| formula | symmetry | system | method | remark | result |
|---|---|---|---|---|---|
| CoGa<sub>2</sub> | Cmcm, No. 63 | (001) face, 12.1 Å thick film | HSE06 hybrid DFT | - | workfunction 4.1 eV |
| SrCaAuZn | Amm2, No. 38 | (010) face, 4.3 Å thick film | PBEsol+D3 | - | electronic density of states near the Fermi level (within about 0.2 eV) 0.732 states/eV per atom |
| MgCd<sub>2</sub>ZnO<sub>4</sub> | C2/m, No. 12 | - | HISS | - | computed energy band gap 3.0 eV |
| Sr<sub>2</sub>CuFeO<sub>3</sub>S | P4/nmm, No. 129 | (100) face, 3.8 Å thick film | SevenNet-0 (machine-learned potential) | - | γ<sub>surf</sub> 0.6 J/m² |
| Zr<sub>2</sub>TiS<sub>6</sub> | C2/m, No. 12 | - | r2SCAN+D3(BJ) | doubtful | m<sub>e</sub>* 0.78 m_e |
| Nb<sub>3</sub>Co<sub>8</sub>Pt | P3m1, No. 156 | - | GGA-PBEsol | not the ground state | electronic density of states near the Fermi level (within about 0.4 eV) 1.317 states/eV per atom; spin polarisation of the electronic states near the Fermi level -7.27 %; max. atomic spin moment m<sub>s</sub> 0.687 μ_B |
| Nb<sub>3</sub>Si<sub>5</sub>C<sub>8</sub> | P3m1, No. 156 | Ta substitutional on Nb (Ta<sub>Nb</sub>) (site 3 of 3), with 16.7% tantalum | MGGAC | - | electronic density of states near the Fermi level (within about 0.4 eV) 0.314 states/eV per atom |
| BaGa | I4/mmm, No. 139 | - | SOGGA11 | - | electronic density of states near the Fermi level (within about 0.4 eV) 0.742 states/eV per atom |
| SrLaIr<sub>2</sub>Ga<sub>2</sub> | P-3m1, No. 164 | (11-20) face, 8.6 Å thick film | DFT-LDA | doubtful: it includes the strain energy of another functional's geometry | γ<sub>surf</sub> 1.1 J/m² |
| Mg<sub>4</sub>Co | C2/c, No. 15 | (001) face, 3.9 Å thick film | r2SCAN meta-GGA | - | electronic density of states near the Fermi level (within about 0.2 eV) 0.604 states/eV per atom; spin polarisation of the electronic states near the Fermi level -19.81 %; max. atomic spin moment m<sub>s</sub> 1.578 μ_B |
| K<sub>2</sub>Ag<sub>2</sub>TiSe<sub>4</sub> | C222, No. 21 | neutral missing Ti atom (v<sub>Ti</sub>), supercell of 36 atoms | HSE06 hybrid DFT | doubtful: the moment doesn't fit the electron count, so bands are partly filled on this k-mesh | computed maximum gap around the Fermi energy 1.419 eV; computed highest occupied to lowest unoccupied eigenvalue gap 0.000 eV; net spin magnetization integrated over the cell 3.5 μ_B; max. atomic spin moment m<sub>s</sub> 0.494 μ_B |
| Cs3CdCl5 | I4/mcm | neutral Cd vacancy, 36-atom cell | HSE06 hybrid DFT | doubtful | computed maximum gap around the Fermi energy 2.360 eV |
| Cs<sub>2</sub>TaBr<sub>6</sub> | Fm-3m, No. 225 | (110) face, 15.1 Å thick film | r2SCAN meta-GGA | - | γ<sub>surf</sub> 0.1 J/m² |
| Ta<sub>3</sub>TiCo<sub>12</sub> | Immm, No. 71 | - | GGA-PBEsol | - | ρ 11.56 g/cm^3; average distance from each atom to its closest neighbor 2.520 Å; a-axis lattice constant 5.071 Å; b 7.253 Å; c-axis lattice parameter 10.14 Å; mean nearest-neighbour (NN) distance of titanium for a coordination number of 12 2.530 Å |
| thortveitite-type Ca<sub>2</sub>As<sub>2</sub>O<sub>7</sub> | - | Sn substitutional on As (Sn<sub>As</sub>), 1 in every 6 substituted | WC | - | net spin magnetization integrated over the cell 1 μ_B; max. atomic spin moment m<sub>s</sub> 0.672 μ_B |
| TiCrAs | P-62m, No. 189 | neutral antisite Cr on the As sublattice (Cr<sub>As</sub>) (next to 3 Cr and 6 Ti), 27-atom cell, chemical potentials of the pure elements | r2SCAN meta-GGA | - | formation enthalpy 3.5 eV |